DFT results

With DFT-r2SCAN, we obtain for TiFe6Al (P4/mmm) a magnetisation of 1.54 T and a spin polarisation at Fermi level of -49 %.
Calculations on Ti2Te3 (R-3c) with r²SCAN+rVV10 yield a magnetisation of 0.18 T and a spin polarisation at Fermi level of 97 %.
With r²SCAN+rVV10, we obtain for C14H12CuN4O4 (P21/c) a magnetisation of 0.035 T.
Calculations on KPu2F8 (C2/m) with DFT-r2SCAN yield a magnetisation of 0.63 T and a spin polarisation at Fermi level of 100 %.
With r²SCAN+U, we obtain for MnRh2IrO8 (Cmmm) a magnetisation of 0.14 T and a spin polarisation at Fermi level of 14 %.
With DFT-r2SCAN, we obtain for Co2MnSn (P4/mmm) a magnetisation of 1.12 T and a spin polarisation at Fermi level of 14 %. Experimentally, Co2MnSn (Fm-3m) has a saturation magnetisation of 0.993 T (298 K, effective magnetisation, includes small anisotropy contribution; 100 nm film, ferromagnetic resonance).
With r²SCAN+rVV10, we obtain for Eu3In2P4 (Pnnm) a magnetisation of 1.10 T and a spin polarisation at Fermi level of 71 %.
Calculations on Fe5Pd6Cu (Immm) with DFT-r2SCAN yield a magnetisation of 1.28 T and a spin polarisation at Fermi level of -53 %.
With DFT-r2SCAN, we obtain for NbFePd4 (Cmmm) a magnetisation of 0.33 T and a spin polarisation at Fermi level of -40 %.
Calculations on Sc4HfAu5 (P4/mmm) with DFT-r2SCAN yield a magnetisation of 0.037 T and a spin polarisation at Fermi level of 7 %.
With r²SCAN+rVV10, we obtain for Ce4O4I3Br (P4mm) a magnetisation of 0.16 T.
With DFT-r2SCAN, we obtain for Sc2Co3Zn (P63/mmc) a magnetisation of 0.49 T and a spin polarisation at Fermi level of 2 %.